First-principles data

r²SCAN gives TiZnGa in P63/mmc a formation energy of -0.39 eV/atom. mBEEF gives IrSrBaO₄ in Cmmm, orthorhombic (remark: doubtful: it includes the strain energy of another functional's geometry) a formation energy of -2.08 eV/atom. PET-OMAD-S (machine-learned potential) gives SrSe2 in C2/c a formation energy of -1.35 eV/atom. MACE-MPA-0 (machine-learned potential) gives Cs2KHSe2O8 in C2/m a volume of 19.5 Å³/atom.